First-principles data

| Formula | Theory | Interatomic distance from tungsten to the nitrogen atom of the leaving ligand in the reactant [Å] | Total bond order to the leaving ligand (Wiberg-Mayer analysis) | k_rel (relaxed force constant) of the bond undergoing dissociation [N/m] | q_Bader(LG), reactant (LG = leaving group) [e] | Electronic dissociation energy to unrelaxed fragments [kJ mol⁻¹] |
|---|---|---|---|---|---|---|
| the gas-phase reaction W(NEtMe)5 → W(NEtMe)4 + NEtMe | PBE0-D3(BJ) | 2.115 | 0.69 | 182 | -0.57 | 308 |